Simulation summary

aqueous cleavage of the Si-O bond of SiF3-OSi(OH)3 (a cluster model of SiO2) by water (helped by NH4⁺), plus 3 explicit H2O, etchant conc. 1 M, proceeding associatively by ωB97M-V/SMD//B3LYP-D4 (remark: this method missed its lab check) -> gas-phase electronic term ΔE‡_gas of the Gibbs energy of activation at 25 °C 32.1 kJ/mol, continuum solvation contribution to the Gibbs energy of activation at 25 °C -68.5 kJ/mol, zero-point energy contribution to the Gibbs free energy of activation at 25 °C 13.2 kJ/mol, thermal enthalpy contribution to ΔG‡ at 25 °C -5.5 kJ/mol, -TΔS term in the Gibbs free energy barrier at 25 °C 68.2 kJ/mol
the gas-phase dissociation GaH2Cl → GaH2 + Cl by ωB97M-V//ωB97X-D3(BJ) (remark: not checked against measurements) -> BDE(0 K) 4.55 eV
reaction TaHCl₃(g) + e⁻ → TaHCl₂⁻(g) + Cl(g) by ωB97M-V//ωB97X-D3(BJ) (remark: not checked against measurements; a ground state's spin is unsure) -> 0 K thermochemical limit for the reaction 3.50 eV
amorphous SiO2 with 4.1 OH per nm², reaction W(CO)6 → W(CO)5* + CO at a full inhibitor layer of (dimethylamino)trimethylsilane (bound by SiMe3(NMe2) + H* → SiC3H9* + C2H7N; 2.8 per nm²), less one molecule per cell,, 1.45 nm² cell by ωB97M-V//r2SCAN+rVV10 (remark: not checked against measurements; one patch of a glass that a learned potential made; the slab has a lower form) -> transition-state level, with the zero of energy at the separated reactants 0.89 eV, activation energy from the adsorbed state 1.56 eV, shift of the transition-state energy by the inhibitor, inhibited less uninhibited surface, each at its best site 0.48 eV, ΔE, separated reactants → adsorbed products 0.45 eV, net reaction energy with reactants and products at infinite separation 0.63 eV
amorphous HfO2 on amorphous SiO2, O atom (bonded to 3 Hf at 2.07 to 2.31 Å and 1 Ti at 2.67 Å; bonded to the added Ti; 1.6 Å into the amorphous HfO2 from the interface) at Ti on Hf's site (charge -4; spin moment 2 μB; at the interface) in a stack by PBEsol ΔSCF on HSE06 geometries (remark: atoms' shifts narrowly missed their lab check; one small model of the interface; the mean of any spin-split line; includes a wider rearrangement of the stack; atoms move off their sites) -> defect-induced shift in the O 1s binding energy of the same atom -2.15 eV
surface decomposition of AlH(CH₃)Cl* to Al(CH₃)Cl* + H* on the Al termination of Al₃Ti(110) by rev-vdW-DF2 -> length of the breaking Al-H bond in the transition state 3.11 angstrom, magnitude of the TS imaginary frequency with the slab atoms held fixed 438 cm^-1, transition-state net Bader charge of the adsorbate -1.25 e, ZPE correction to Ea,fwd -0.06 eV
CH₂CHCHCH* on Si-terminated t-MoSi₂(112) by optB88-vdW//rev-vdW-DF2 (remark: the same calculation in rev-vdW-DF2 missed its lab check) -> formation energy relative to CH₄(g) and H₂(g) 3.24 eV
amorphous In-Ga-Zn oxide (In:Ga:Zn = 3:1:1), Zn atom (bonded to 4 O; 3.74 Å from the defect) at an O vacancy holding one H (charge -1; as H on metal; the missing O was bonded to 3 In and 1 Ga; nearest metals Ga at 1.7 Å, In at 2.4 Å, In at 2.6 Å, In at 2.9 Å and In at 3.4 Å) by HSE06 on r2SCAN geometries (remark: such values missed their lab check; a learned potential made the glass; it may ionize in a larger cell; metals trap two of the electrons, and in HSE06 such forms are almost never as stable as charge +1; includes a lasting rearrangement of the glass) -> electric quadrupole interaction constant C_Q(⁶⁷Zn) 39.8 MHz
[TiO(H₂PO₄)(H₂O)₄]⁺(aq), distorted octahedral, singlet, ligand bound by 1 phosphoryl O, protonated at phosphoryl O ×2; ligand, in any protonation state: phosphate by ωB97M-V/SMD//B3LYP-D4 with no outer waters -> HOMO energy -11.125 eV, lowest unoccupied molecular orbital (LUMO) energy (state may be diffuse) 0.062 eV, ΔE_solv (continuum model) -534.8 kJ/mol, electric dipole moment μ (centre-of-mass origin) 26.10 D
the gas-phase reaction Ga(mmp)3 → Ga(mmp)2 + mmp, mmp: 1-methoxy-2-methyl-2-propoxo by a collision-limit estimate on r2SCAN-D4//PBE0-D3(BJ) (remark: not checked against measurements) -> log₁₀ of the upper-bound high-pressure-limit rate coefficient in s⁻¹ at 200 °C -18.9, log₁₀ of the upper-bound high-pressure-limit rate coefficient in s⁻¹ at 300 °C -11.8, log₁₀ of the upper-bound high-pressure-limit rate coefficient in s⁻¹ at 400 °C -6.8
β-silicon nitride, bismuth dopant on a silicon site, M_tot = 1 μ_B at q = 0, M_tot = 0 μ_B at q = -1, metastable state at q = 0 by r2SCAN (remark: it has rearranged away from the named sites; one charge is never the lowest (negative U); this method missed its lab check) -> (1-/0) defect level above the top of the valence band 1.18 eV, (1-/0) defect level below the bottom of the conduction band 3.81 eV
CH₂NH₂ adsorbate on Rh(111) by RPBE//rev-vdW-DF2 (remark: the same calculation in rev-vdW-DF2 missed its lab check) -> formation energy referenced to gas-phase CH₄, NH₃ and H₂ 1.07 eV
He–Xe pair (neutral atoms, isolated), sign convention: + for a positive Xe end, state: lowest found by scalar-relativistic r2SCAN -> dipole at 2.4 Å internuclear separation -0.36 D, dipole at 2.6 Å internuclear separation -0.23 D, dipole at 2.8 Å internuclear separation -0.15 D, dipole at 3 Å internuclear separation -0.09 D, dipole at 3.25 Å internuclear separation -0.05 D
manganese grain-boundary diffusion along the CSL Σ5 (210)[001] symmetric tilt boundary in face-centred cubic copper by RPBE (remark: the same calculation in r2SCAN missed its lab check) -> E(substitutional Mn) − E(most stable Mn state there) 0.00 eV, ΔE(Mn_Cu–V_Cu) vs. the lowest-energy Mn configuration there 0.16 eV, energy of interstitial or interstitialcy Mn above the most favourable Mn configuration there 0.18 eV
Co(CO)₃(NO) on θ = 0.25 ML O (fcc hollows, 2×2) on Ir(111), coverage 0.98 per nm², reacted: split into CoC2NO3 (on Ir) and CO (on Ir and O), 1 Co-C bond opened and 1 Co-O bond formed by r2SCAN+rVV10 (remark: not checked against measurements; other products may be lower) -> reactive chemisorption energy, gas-phase reference (negative = exothermic) -3.16 eV
dissociative electron attachment to gas-phase Al(OAc)₂ forming OAc⁻ and Al(OAc) by PBE0-D3(BJ)//ωB97X-D3(BJ) (remark: not checked against measurements) -> 0 K thermochemical limit for the reaction 0.79 eV
amorphous In-Zn mixed oxide with a molar In-to-Zn ratio of 1:3, O atom (bonded to 1 In and 3 Zn at 1.96 to 2.32 Å), non-defective cell, melt-quench realization 2 by r2SCAN (remark: such values missed their lab check; a learned potential made the glass) -> ¹⁷O quadrupole coupling constant (C_Q) -2.16 MHz, EFG asymmetry parameter η 0.78
monoclinic HfO2 (P21/c), interstitial O, net spin 1 μB at charge -1 and 0 μB at charge -2 by DD-r2SCAN + one-dimensional multiphonon theory with HSE06 coupling (remark: one charge is never the lowest (negative U); such values missed their lab check badly, and real capture can be far faster) -> direct NMP electron capture cross section, 300 K, charge state -1 4.1e-23 cm²
Pt grown pseudomorphically on Nb(100) by RPBE (remark: the same calculation in r2SCAN+rVV10 missed its lab check on wetting) -> differential formation energy per atom of monolayer 1, unstrained bulk metal reference (wetting if negative) -1.61 eV, incremental formation energy per atom of layer 2 vs. unstrained bulk metal -0.05 eV, incremental formation energy per atom of layer 3 vs. unstrained bulk metal 0.31 eV, change in surface energy on adding the first monolayer, relative to the bulk metal -2.33 J/m², adsorption energy per atom of the first monolayer, free-atom reference (positive = exothermic) 6.44 eV, energy per atom to bury the first monolayer beneath the top substrate layer 0.94 eV
the gas-phase dissociation GeHFCl⁺ → GeFCl + H⁺ by ωB97M-V//ωB97X-D3(BJ) (remark: not checked against measurements) -> D(0 K) 6.04 eV
aqueous-phase reaction of HF with the cyclic silicon nitride cluster Si(OH)₂NH(SiH₂NH)₂ that breaks the Si–N bond of Si(OH)₂-NH, plus 3 explicit H2O, etchant conc. 1 M, proceeding associatively by ωB97M-V/C-PCM//B3LYP-D4 (remark: this method missed its lab check; ωB97M-V's Si-N barriers are far below those from measured etch rates) -> ΔG‡ at 25 °C (maximum rise in G from the reactants or any prior minimum) 44.8 kJ/mol, log10 of the per-bond transition state theory rate in s⁻¹ at 25 °C in 1 M etchant 4.9
unsupported (011) nanosheet comprising 6 cationic layers of orthorhombic Pca21-ZrO₂, c as polar axis, positive polar surface functionalized with OH⁻ and negative one with H⁺, areal density 1 per 38 Å² each by HSE06 on r2SCAN+rVV10 geometries (remark: not checked against measurements) -> surface energy γ (mean of both faces, relative to the crystal and free H2O at 0 K) 1.1 J/m², energy with respect to the bulk monoclinic (P21/c) phase and isolated H₂O at 0 K 475.9 meV per cation, energy of the parent bulk crystal relative to the bulk monoclinic (P21/c) phase 62.7 meV per cation
Si₀.₅Ge₀.₅(100) 2×1 with a single H bonded to each dimer atom, etch step F2(g) → 2 F (together on the site's own Si), with the surface's Ge-Si and Si-H parted (the first reaction of F2 near the Si-Ge dimer bond of (*Ge)2(*GeH)SiH), four-coordinate germanium site, initial bond distances 1.54 Å to hydrogen and 2.40, 2.41 and 2.44 Å to silicon, 1.22 nm² cell by r2SCAN+rVV10 (remark: not checked against measurements; one random arrangement of the alloy; other bonds change too) -> E(product) − E(separated reactants) -7.38 eV
wurtzite ZnO containing 41.7 at.% magnesium relative to total cations, fully relaxed, single Zn₂₈Mg₂₀O₄₈ SQS, single domain by LDA (remark: not checked against measurements) -> elastic stiffness constant C11 212 GPa, elastic stiffness constant C12 126 GPa, elastic stiffness constant C13 113 GPa, elastic stiffness constant C33 197 GPa, elastic stiffness constant C44 43 GPa
Co(0001) (clean surface), Cl atom (bonded to 3 Co of the surface) of the adsorbed product of the step HfCl4 → HfCl3* + Cl*, adsorbate coverage of 1.19 per nm² by RPBE ΔSCF on r2SCAN+rVV10 geometries (remark: not checked against measurements; the product may have lower forms) -> Cl 2p3/2 core-level shift (CLS) from Cl bound to Hf in gas-phase HfCl₄ after conversion to the vacuum scale by adding the adsorbate-free surface's work function -2.58 eV
gaseous Co(nacnac)2, nacnac: N,N'-dimethyl-2,4-pentanediiminato by PBE0-D3(BJ) -> dipole moment 0.00 D, HOMO level -4.90 eV, calculated HOMO/LUMO gap, ΔEH-L 4.64 eV, vibrational zero-point energy 1017.3 kJ/mol, S°_298 663 J/(mol K), harmonic wavenumber of the strongest infrared band 1543 cm^-1
regular Al-O bond near the interface of Al2O3 on Ga-terminated GaAs(001), 1.2 Å into the amorphous Al2O3 from interface 1, the upper cation-terminated (001) face of GaAs against Al2O3, total charge 0, reaction: Al-O + H2 → Al-H + H-O by HSE06 (remark: one path at one site in one model; not checked against measurements) -> barrier for the forward reaction 0.67 eV, reverse barrier 0.23 eV, total-energy change from initial to final state 0.44 eV
S substituting for Ru at the coincidence interface of RuAl(110) with Ti(0001), one solute atom per 1.26 nm², matched at 10:18 surface cells, rotated by 5.3°, Ti strained by -2.2% and -4.2% by RPBE (remark: the same calculation in r2SCAN missed its lab check; an idealized interface, with no sites tried inside the Ti; the conductor would break within itself first) -> ΔW_sep per solute atom (Rice-Wang), solute on the RuAl fracture surface, negative for embrittlement -1.58 eV
gaseous W(CO)4(NCMe), name: (acetonitrile)tetracarbonyltungsten by ωB97X-D3(BJ) -> maximum bond angle θ(C-W-N) 167 °
NbN (P-6m2), W on Nb's site by r2SCAN (remark: not checked against measurements) -> solution energy of W relative to bulk W and bulk Nb 1.50 eV
the reaction ZnF2* → ZnF* + F* on W(110) by rev-vdW-DF2 (remark: this method missed its lab check; no saddle, as the path falls straight to the products) -> top of the proposed energy profile, with the gas-phase reactant as the zero of energy -2.67 eV
one Y atom on free-standing monolayer 1T-HfSe2 with one Se vacancy in the upper face, where it lands from above, in a periodic sheet of 47 atoms by r2SCAN+rVV10 (remark: the spin state depends on the k-mesh) -> highest occupied eigenvalue aligned to the electrostatic vacuum potential on the atom's side -4.33 eV, LUMO level, with the atom-side vacuum level as zero -4.21 eV